rev-vdW-DF2 gives atomic O on the Al/Ru-terminated RuAl(110) surface (the most weakly bound atom of an adsorbed layer of 5.3 O atoms/nm² (4 per cell), with the others left on the surface, most stable site) an O vib. freq. (fixed host, min. of 3 modes) of 271 1/cm, an O local vibrational mode (LVM) frequency, middle of three, host frozen of 478 1/cm and a largest of the three oxygen vibration frequencies in the rigid-lattice approximation of 524 1/cm.